clean (0001) surface of ruthenium versus AlN(0001) with 3/4 ML of NH2 and 1/4 ML of NH3 bound atop the surface Al atoms, initial uptake of tricarbonyl(trimethylenemethane)ruthenium after the inhibitor acetic acid (100 Pa; a layer with a one-molecule gap in each cell wherever it stays), precursor at 10 Pa by transition-state theory on r²SCAN+rVV10 (no better than guessing on published processes) (remark: this method missed its lab check on sticking probabilities; first steps on ideal surfaces, not a film's selectivity; this approach missed its lab check on selectivity; uptake on AlN may be too low; uptake on Ru(0001) is rough) => log10 of the uptake rate on Ru(0001) over that on AlN (150 °C) -3.0, log10 of the uptake rate on Ru(0001) over that on AlN (250 °C) -2.7, log10 of the uptake rate on Ru(0001) over that on AlN (350 °C) -2.5